GaInO₄Zn (R3m), point defect Si_Ga, with the pure elements as reservoirs by rev-vdW-DF2 with HSE06 band edges (remark: not checked against measurements) → formation energy with Fermi level in mid gap -2.89 eV, most stable charge with Fermi level in mid gap 1 e
Al₂MgO₄ spinel, point defect Cr_Al, with the pure elements as reservoirs by HSE06 (remark: a hybrid suits this metal reservoir poorly; not checked against measurements) → formation energy with Fermi level in mid gap 1.90 eV, most stable charge with Fermi level in mid gap 0.00 e, formation energy with Fermi level at valence band top (charge +1) 0.41 eV, formation energy with Fermi level at valence band top (charge 0) 1.90 eV, formation energy with Fermi level at valence band top (charge -1) 7.93 eV
wurtzite CdS (P6₃mc), point defect C_S, with the pure elements as reservoirs by r2SCAN+rVV10 with HSE06 band edges (remark: not checked against measurements) → formation energy with Fermi level in mid gap 6.55 eV, most stable charge with Fermi level in mid gap 0.00 e
4H-SiC (P63mc), interstitial Mg, with the pure elements as reservoirs by rev-vdW-DF2 with HSE06 band edges (remark: a lower state may be missing; not checked against measurements) → formation energy with Fermi level in mid gap 5.28 eV, most stable charge with Fermi level in mid gap 2 e